| formula | symmetry | system | theory | remark | result |
|---|---|---|---|---|---|
| Bi<sub>2</sub>Se<sub>2</sub>S | R-3m | at 300 K | r2SCAN+rVV10 | - | median mean free path of heat-carrying phonons 35 nm; median v<sub>g</sub> of heat-carrying phonons 1.6 km/s; τ<sub>median</sub> of heat-conducting phonons 20 ps |
| Ba<sub>3</sub>As<sub>2</sub>P | P-62m | holes | HSE06 + spin-orbit coupling | - | (S²σ/τ)_max at T = 300 K 3.7 ×10¹⁰ W/(m K² s); (S²σ/τ)_max at T = 600 K 12 ×10¹⁰ W/(m K² s); (S²σ/τ)_max at T = 900 K 19 ×10¹⁰ W/(m K² s) |
| Ba<sub>3</sub>AlN<sub>3</sub> | P6<sub>3</sub>/m | at 600 K | r2SCAN meta-GGA | - | frequency ω at which the normalized cumulative κ<sub>L</sub> of 100 nm grains reaches 50% 43 1/cm; frequency ω at which the normalized cumulative κ<sub>L</sub> of 100 nm grains reaches 90% 222 1/cm |
| Cu3NbSe2S2 | Cmm2 | - | HSE06 hybrid DFT | - | electronic contribution to the dielectric constant 5.89; refr. index 2.43; optical birefringence 0.043; R (below E<sub>g</sub>) 0.173; high-frequency polarizability α<sub>∞</sub> 25.6 Å³ per formula unit |
| Tl<sub>3</sub>NbSe<sub>4</sub> | I-43m | - | r2SCAN and r2SCAN+rVV10 | - | max. EO coefficient r<sub>ij</sub> 1.40 pm/V; maximum n³r 29.7 pm/V; highest n³r normalized by the relative permittivity in the field direction 1.60 pm/V; refr. index 2.769 |
| Ba<sub>2</sub>SrTe<sub>3</sub> | P-3m1 | at 600 K | r2SCAN+rVV10 | - | phonon frequency at which cumulative κ<sub>lat</sub> reaches 50% of the total 50 1/cm; phonon frequency at which cumulative κ<sub>lat</sub> reaches 90% of the total 86 1/cm |
| Cu<sub>3</sub>AsSe<sub>2</sub>S<sub>2</sub> | Fmm2 | - | r2SCAN meta-GGA | - | mean onsite force constant of the copper atoms 71 N/m; mean onsite force constant of the arsenic atoms 167 N/m; mean onsite force constant of the selenium atoms 122 N/m; mean onsite force constant of the sulfur atoms 125 N/m |
| CoIn<sub>3</sub> | P4<sub>2</sub>/mnm | - | r2SCAN meta-GGA | - | Drude plasma frequency 2.3 eV; ⟨v_F²⟩^(1/2) 0.43 ×10⁶ m/s; logarithmic moment ω<sub>ln</sub> of the Eliashberg function 11 meV; coupling-weighted RMS phonon energy 14 meV; λ⟨(ħω)²⟩ 39 meV²; phonon energy at which the cumulative electron-phonon coupling λ(ω) reaches half its total 11 meV |
| CaAlSiH | P3m1 | - | HSE06 + spin-orbit coupling | - | S<sub>undoped</sub>(600 K) with DOS scattering 394 μV K⁻¹; S<sub>undoped</sub>(900 K) with DOS scattering 204 μV K⁻¹ |
| 3R-CaSi<sub>2</sub> | R-3m | holes | r2SCAN + spin-orbit coupling | The undoped crystal's own electrons and holes change the coefficient by 10 μV/K or more up to 10²⁰ per cm³ at 300 K, up to 10²¹ at 600 K and up to 10²¹ at 900 K, and the second set's often at heavier doping and lower temperature too. Those values, of which some even have their sign reversed, hang on the overlap, and on giving electrons and holes the same relaxation time. r2SCAN can close a real gap | (S²σ/τ)_max at T = 300 K 0.43 ×10¹⁰ W/(m K² s); (S²σ/τ)_max at T = 600 K 0.32 ×10¹⁰ W/(m K² s) |
| Ca4YO(BO3)3 | Cm | - | r2SCAN meta-GGA | - | second-order elastic constant C<sub>44</sub> 28.3 GPa; second-order elastic constant C<sub>55</sub> 47.0 GPa; second-order elastic constant C<sub>66</sub> 56.0 GPa; second-order elastic constant C<sub>15</sub> 5.1 GPa; second-order elastic constant C<sub>25</sub> 0.6 GPa; second-order elastic constant C<sub>35</sub> 4.3 GPa |
| K<sub>3</sub>B<sub>6</sub>O<sub>10</sub>Cl | R3m | at 600 K | r2SCAN meta-GGA | - | phonon frequency at which cumulative κ<sub>lat</sub> reaches 50% of the total 130 1/cm; phonon frequency at which cumulative κ<sub>lat</sub> reaches 90% of the total 789 1/cm |
| B2SeS2 | I41md | at 600 K | r2SCAN meta-GGA | - | lattice thermal conductivity κ<sub>L</sub> of an individual 100 nm crystallite along the a axis 4.7 W/mK; single-grain lattice thermal conductivity κ<sub>l</sub> (b axis, 100 nm grain) 4.7 W/mK; c-axis κ<sub>ph</sub> within one 100 nm crystallite 4.2 W/mK |
| Tl2Cu2NpS4 | C2/m | at 300 K | r2SCAN meta-GGA | - | lattice thermal conductivity κ<sub>L</sub> of an individual 100 nm crystallite along the a axis 0.68 W/mK; single-grain lattice thermal conductivity κ<sub>l</sub> (b axis, 100 nm grain) 0.82 W/mK; c-axis κ<sub>ph</sub> within one 100 nm crystallite 0.31 W/mK |
| Li<sub>2</sub>SrSiO<sub>4</sub> | P3<sub>1</sub>21 | electrons as charge carriers | r2SCAN + spin-orbit coupling | - | thermopower S with 1e+18 carriers/cm³ at 600 K -533 μV K⁻¹; thermopower S with 1e+19 carriers/cm³ at 600 K -336 μV K⁻¹; thermopower S with 1e+20 carriers/cm³ at 600 K -156 μV K⁻¹; thermopower S with 1e+21 carriers/cm³ at 600 K -42 μV K⁻¹ |
| Ta<sub>3</sub>SBr<sub>7</sub> | Cm | - | r2SCAN+rVV10 | - | square root of the a-axis mean-square displacement of Ta at 298 K 0.077 Å; b-axis RMS displacement of Ta at 298 K 0.076 Å; u<sub>rms</sub>,∥c(Ta, 298 K) 0.090 Å; square root of the a-axis mean-square displacement of S at 298 K 0.092 Å; b-axis RMS displacement of S at 298 K 0.091 Å; u<sub>rms</sub>,∥c(S, 298 K) 0.096 Å |